Simulation summary

| Crystal | System | Theory | Remark | Binding energy Eb of the zirconium 3d5/2 level with respect to the vacuum level of the surface without adsorbates (calibrated to one measured line) [eV] |
|---|---|---|---|---|
| bare monoclinic ZrO2(-111) | surface Zr atom (bonded to 6 O and H; 0.9 Å below the adsorbate-free surface's top heavy atom) beside intact adsorbed SiH3(NiPr2), coverage 0.75 per nm² | r²SCAN ΔSCF on r²SCAN+rVV10 geometries | its lab check passed, but had no case like this; its calibration, in a metal, may not carry over; less sure for a transition metal in a compound | 186.33 |
| pristine (010) facet of β-phase Ga2O3 | Zr atom (in Cl3Zr; bonded to 3 Cl, and to 3 O of the surface) of reacted ZrCl4 (split into Cl3Zr (on Ga and O) and Cl (on Ga)), θ = 0.73 nm⁻² | r²SCAN ΔSCF on r²SCAN+rVV10 geometries | its lab check passed, but had no case like this; the surface is metastable, as it has a lower form; its calibration, in a metal, may not carry over; other products may be lower; less sure for a transition metal in a compound | 187.50 |